First-principles data

With r²SCAN+rVV10, we obtain for a free-standing (111) film of 5 cation layers cut from cubic P-43m ZrO2 (at -3% biaxial strain, bare, held to its symmetry) (remark: this method missed its lab check; keeps its phase only while its symmetry is held) a change from the bulk in the spacing between cation layers 1 and 2 (counted from the polarization's positive face) of -0.1 %, a change from the bulk in the spacing between cation layers 2 and 3 (counted from the polarization's positive face) of -0.1 %, a change from the bulk in the spacing between cation layers 3 and 4 (counted from the polarization's positive face) of -0.2 % and a change from the bulk in the spacing between cation layers 4 and 5 (counted from the polarization's positive face) of -2.2 %.
Calculations on an m-HfO<sub>2</sub> (111) slab in vacuum (P21/c, 3 cation layers) (bare) with r²SCAN+rVV10 (remark: this method missed its lab check) yield a change from the bulk in the spacing between cation layers 1 and 2 (counted from the surface, mean of both faces) of -0.3 %.
With r²SCAN+rVV10, we obtain for an unsupported 8-cation-layer Hf<sub>0.5</sub>Zr<sub>0.5</sub>O<sub>2</sub> (100) slab cleaved from the tetragonal P42/nmc phase (indexed on a 3.6 × 3.6 × 5.2 Å cell, Hf and Zr in alternate planes, at -3% biaxial strain, bare) (remark: this method missed its lab check; the film left that phase as it relaxed, and what it became depends on the search) a change from the bulk in the spacing between cation layers 1 and 2 (counted from the face with the higher vacuum level) of -11.0 %, a change from the bulk in the spacing between cation layers 2 and 3 (counted from the face with the higher vacuum level) of 6.8 %, a change from the bulk in the spacing between cation layers 3 and 4 (counted from the face with the higher vacuum level) of 6.3 %, a change from the bulk in the spacing between cation layers 4 and 5 (counted from the face with the higher vacuum level) of 3.3 %, a change from the bulk in the spacing between cation layers 5 and 6 (counted from the face with the higher vacuum level) of 6.4 % and a change from the bulk in the spacing between cation layers 6 and 7 (counted from the face with the higher vacuum level) of 6.4 %.